According to r²SCAN+U, FeRe3O12 in I2_13 (remark: the magnetic order is undecided) has a maximum atomic magnetic moment μ_max of 4.04 μB and a magnetic polarization J of 0.12 T. At the r²SCAN+U level, CsNiO2 in P-1 (remark: the magnetic order is undecided) shows a maximum atomic magnetic moment μ_max of 1.80 μB, a magnetic polarization J of 0.00 T and a min(E_non-FM) − EFM of -10 meV per magnetic atom.